Task: estimate the DFT (PBEsol) result for interstitial O in a stack of monoclinic HfO2(010) between TiN(001) electrodes with 7.5 extra O per nm² (at interface 1, within the outer electrode plane, coverage 9.4×10¹³ cm⁻²) (remark: one site in one model; the defect moves or rebonds away from this site; includes a wider rearrangement of the stack; only its sign was checked against measurements).
Answer: shift of the electron barrier (positive if the effective work function rises) -0.01 eV